Formula & Space group & System & Theory & Remark & Result \\
\hline
Sc$_{5}$Co$_{2}$Ag & No. 140 & - & r2SCAN with spin–orbit coupling & - & orbital moments (spins along c, Co) 0.034 μB; orbital moments (spins along a, Co) 0.033 μB \\
TiNiPdAu & No. 119 & - & r2SCAN meta-GGA & - & field gradient Vzz (Pd) -0.08 ×10²¹ V/m²; quadrupole coupling size (Pd) 1.34 MHz; highest NQR line (Pd) 0.401 MHz \\
Cr4GaC2As & P-6m2 & - & r2SCAN with spin–orbit coupling & - & orbital moments (spins along c, Ga) -0.002 μB; orbital moments (spins along c, As) 0.006 μB; orbital moments (spins along a, Ga) 0.001 μB \\
GeIrSe$_{4}$ & No. 12 & - & r2SCAN+rVV10 & - & quadrupole coupling size (Ir) 171 MHz; highest NQR line (Ir) 85.9 MHz \\
TiAl & No. 51 & - & r2SCAN with spin–orbit coupling & - & magnetic anisotropy constant 0.026 MJ/m³; magnetic anisotropy energy 0.0053 meV per magnetic atom \\
chalcopyrite BeGeP$_{2}$ & - & O substitutional on P & HSE06 hybrid DFT & - & transition level above valence band (+1/0) 0.32 eV; transition level below conduction band (+1/0) 1.30 eV; transition level above valence band (0/-1) 1.03 eV; transition level below conduction band (0/-1) 0.59 eV \\
BaCa$_{2}$Zn & No. 123 & - & r2SCAN meta-GGA & - & field gradient's asymmetry (Zn) 0.00; quadrupole coupling size (Zn) 1.77 MHz; highest NQR line (Zn) 0.530 MHz \\
KCuRuF$_{6}$ & No. 5 & - & r2SCAN shifted to the HSE06 gap & - & efficiency of an ideal solar cell 0.5 μm thick by direct absorption 8.9 % \\
La$_{2}$PtCuGe$_{2}$ & No. 187 & - & r2SCAN meta-GGA & - & field gradient Vzz (Pt) 34.5 ×10²¹ V/m²; field gradient's asymmetry (Pt) 0.00 \\
tetragonal PtO & - & p-type transport & HSE06 with spin–orbit coupling & - & Seebeck coefficient at 300 K (doping 1e+18 per cm³) 397 μV/K; Seebeck coefficient at 300 K (doping 1e+19 per cm³) 209 μV/K; Seebeck coefficient at 300 K (doping 1e+20 per cm³) 82 μV/K; Seebeck coefficient at 300 K (doping 1e+21 per cm³) 54 μV/K \\
antiperovskite Sm$_{3}$TlC & - & - & HSE06 hybrid DFT & - & undoped Seebeck coefficient with scattering by density of states (300 K) 9 μV/K; undoped Seebeck coefficient with scattering by density of states (600 K) -7 μV/K; undoped Seebeck coefficient with scattering by density of states (900 K) -26 μV/K \\
Ti$_{9}$SnO$_{20}$ & No. 12 & neutral vacant Sn site, Sn-rich limit & r2SCAN meta-GGA & - & unrelaxed formation energy 12.77 eV; change of net moment 2 μB \\
Zn$_{2}$Sn$_{2}$As$_{3}$N & No. 5 & - & r2SCAN meta-GGA & - & rms displacement along one axis at 0 K (Zn) 0.047 Å; rms displacement along one axis at 0 K (Sn) 0.037 Å; rms displacement along one axis at 0 K (As) 0.041 Å; rms displacement along one axis at 0 K (N) 0.055 Å \\
AgGa$_{3}$As$_{2}$Se$_{2}$ & No. 115 & Mn substitutional on Ga, Wyckoff 2f, x = 0.5, y = 0.5, z = 0.26, most favourable chemical potentials for this defect & r2SCAN with HSE06 band edges & - & formation energy with Fermi level in mid gap 0.63 eV \\
BaMgO$_{2}$ & No. 63 & Ba interstitial, under the most favorable growth conditions for the defect & r2SCAN with HSE06 band edges & further charges may be stable & formation energy with Fermi level at valence band top (charge +2) -2.14 eV \\
Ca$_{3}$AuAl$_{3}$ & No. 12 & - & r2SCAN meta-GGA & - & field gradient Vzz (Au) 17.0 ×10²¹ V/m²; field gradient's asymmetry (Au) 0.11; quadrupole coupling size (Au) 225 MHz; highest NQR line (Au) 113 MHz \\